Simulation summary

Formula  Space group  Functional  Result
rhombohedral Ru3Ir2Cu2  R-3m, #166  rMS-RPBEl  DOS near EF (about ±0.2 eV) 0.841 states/eV per atom
rhombohedral La2FeHgO6  R-3, #148  DFT-PBEsol  DOS near EF (about ±0.2 eV) 0.575 states/eV per atom; spin polarization near EF -97.80 %; largest atomic spin magnetic moment 1.740 μB
B2 RhTi  -  DFT (r2SCAN)  DOS near EF (about ±0.2 eV) 1.366 states/eV per atom; mean Fermi velocity ⟨vF⟩ 3.597 10⁵ m/s
tetragonal V7Cu  I4/mmm, #139  LDA (VWN)  DOS near EF (about ±0.2 eV) 1.218 states/eV per atom